Simulation summary

thortveitite-type Cd₂V₂O₇
functional: r2SCAN
bulk modulus: 95 GPa